Calculated properties

alpha-SnO / r²SCAN (remark: doubtful: it includes the strain energy of another functional's geometry) / ΔE (vs. Cmc21 phase): -149.9 meV per atom